First-principles data

compound, system, functional, remark, result
Si dangling bond back-bonded to three Si atoms near the HfO2/Si(001) interface, "0.7 Å into the Si from interface 2, the lower (001) face of Si against HfO2, total charge 0, reaction: Si-H + HF → Si-F + H2", HSE, one path at one site in one model; not checked against measurements, reactant-state energy measured from the neutral passivated site and a gas-phase HF molecule at infinite separation -0.40 eV; transition-state energy ETS referenced to the isolated neutral passivated dangling bond and HF(g) 1.18 eV; FS energy vs. lone neutral passivated center and HF(g) -1.07 eV; E(separated products) − E(separated reactants) -1.19 eV
Si dangling bond backed by three C near the nitrided SiO2/4H-SiC interface on the polar faces, "0.7 Å into the 4H-SiC from interface 1, the Si face, (0001), of 4H-SiC against nitrided SiO2, total charge 0, reaction: Si-H + HF → Si-F + H2", r2SCAN+rVV10, one path at one site in one model; not checked against measurements, reactant-state energy measured from the neutral passivated site and a gas-phase HF molecule at infinite separation -0.30 eV; transition-state energy ETS referenced to the isolated neutral passivated dangling bond and HF(g) 1.36 eV; E(separated products) − E(separated reactants) -1.42 eV
a Si dangling bond (backed by three Si) near the interface of HfSiO4 on Si(001), "0.6 Å into the Si from interface 1, the upper (001) face of Si against HfSiO4, total charge 0, reaction: Si-H + HF → Si-F + H2", HSE, one path at one site in one model; not checked against measurements, reactant-state energy measured from the neutral passivated site and a gas-phase HF molecule at infinite separation -0.17 eV; transition-state energy ETS referenced to the isolated neutral passivated dangling bond and HF(g) 1.27 eV; FS energy vs. lone neutral passivated center and HF(g) -0.41 eV; E(separated products) − E(separated reactants) -0.64 eV